{"compound": "C6H11NO2", "space_group": "Pna21, no. 33", "method": "r2SCAN+D3(BJ)", "average volume per atom [Å³/atom]": 7.6}
{"compound": "Cd2CuScTe4", "space_group": "Fmm2, no. 42", "method": "r²SCAN", "average volume per atom [Å³/atom]": 32.8}
{"compound": "Mo2NbSi2V3", "space_group": "Pmm2, no. 25", "system": "+1.5% uniaxial strain along [010]", "method": "r²SCAN", "average volume per atom [Å³/atom]": 14.1}
{"compound": "GeS2Sc2Te2", "space_group": "Pmm2, no. 25", "method": "GGA-PBEsol", "average volume per atom [Å³/atom]": 24.2}
{"compound": "TlGaF6", "space_group": "R-3", "system": "+1.5% biaxial strain in the (0001) plane", "method": "HSE", "average volume per atom [Å³/atom]": 14.6}
{"compound": "Au5Ir4", "space_group": "I4/mmm, no. 139", "method": "GGA-PBEsol", "average volume per atom [Å³/atom]": 15.9}
{"compound": "ordered Ga0.625Al0.375P", "space_group": "Amm2, no. 38", "method": "r²SCAN", "average volume per atom [Å³/atom]": 20.3}
{"compound": "NbW", "space_group": "I41/amd", "method": "GGA-PBEsol", "average volume per atom [Å³/atom]": 16.4}
{"compound": "Al3As4In3P2", "space_group": "P3m1, no. 156", "system": "-1.5% biaxial strain in the (0001) plane", "method": "SevenNet-l3i5 (machine-learned potential)", "average volume per atom [Å³/atom]": 24.9}
{"compound": "ScMnCl5", "space_group": "C2/c", "method": "HSE", "average volume per atom [Å³/atom]": 29.2}
{"compound": "ordered AgZnAl0.5Ga0.5S3", "space_group": "P1, no. 1", "method": "GGA-PBEsol", "average volume per atom [Å³/atom]": 20.3}
{"compound": "S9Sb8", "space_group": "R-3m, no. 166", "system": "-1.6% uniaxial strain along [1-100]", "method": "r2SCAN+D3(BJ)", "average volume per atom [Å³/atom]": 25.1}